Computed values

compound & space group & functional & net magnetization [Bohr magnetons per atom] \\
\hline
ZrTi$_4$N & C2/c, #15 & r²SCAN & 0.0 \\